{"compound": "FeOsO4 (iron osmium oxide)", "space_group": "#109", "system": "couplings: orders-hse06, transition: Néel, kelvin: 300", "method": "UppASD on a fit to orders in HSE06", "frequency of the highest magnons at 300 K [THz]": 44.5, "Néel temperature that the spin dynamics takes [K]": 1052}
{"compound": "KMnSb", "space_group": "P4/nmm", "method": "UppASD on a fit to orders in HSE06", "remark": "near the ordering temperature", "frequency of the highest magnons at 300 K [THz]": 16.0}